- ferroelectric orthorhombic HfO2, silicon substitutional on hafnium paired with an oxygen interstitial (Si_Hf–O_i), charge +1, spin 1/2, about C1 symmetry, nucleus: Hf with 7 O at 2.02 to 2.26 Å, 3.11 Å from the atom with the most spin: DFT-HSE06 (remark: the electron may be partly the host's own; the isotropic part lacks core polarization) principal ¹⁷⁷Hf hyperfine value (smallest in size) 11.3 MHz, principal ¹⁷⁷Hf hyperfine value (middle in size) 11.4 MHz, principal ¹⁷⁷Hf hyperfine value (largest in size) 25.0 MHz